First-principles data

We ran DFT-HSE06 on the Ta-Mo compound TaMo10 in C2/m, monoclinic and found that its average DOS within approximately ±0.4 eV of the Fermi level is 0.428 states/eV per atom.
We ran PBEsol+D3 on Cs2GeBr6(110) surface in Fm-3m, cubic (7.5 Å thin film) (remark: doubtful: it includes the strain energy of another functional's geometry) and found that its γ_surf is 0.23 J/m2.
When a (100) film of RhCo2Pt (about 7 Å thick, with Al for the outermost Co) is calculated with DFT-PBEsol, the average DOS within approximately ±0.2 eV of the Fermi level is 1.137 states/eV per atom, the DOS spin polarization near EF is -37.67 % and the maximum local spin moment is 1.653 μB.
We ran PET-OMAD-S (machine-learned potential) on the (110) surface of Zr-Ru-Rh compound Zr4RuRh in P4/mmm, tetragonal (6.9 Å thin film) and found that its γ_surf is 1.67 J/m2.
When a neutral Zr vacancy (site 2 of 3) in HfZr3Sb2As2 in P3m1 (32-atom cell, from the pure elements) is calculated with PET-MAD-S 1.6 (machine-learned potential), the formation energy is 2.40 eV.
We ran DFT-r2SCAN on tolovkite (IrSbS) and found that its calculated maximum gap around the Fermi energy is 1.705 eV and its calculated gap between the highest occupied and lowest unoccupied levels is 1.705 eV.
When the point defect Zn_Si (4-fold site) in lanthanum titanium rhodium silicide La2TiRh4Si3 in C222, orthorhombic (1/9 substitution) is calculated with PET-MAD-S 1.6 (machine-learned potential), the ΔE_sub is 1.40 eV.
When the (110) surface of Sr-Ni-Al compound SrNiAl2 in Cmcm, orthorhombic (7.7 Å thin film) is calculated with DFT-HSE06, the calculated electronic band gap is 0.00 eV.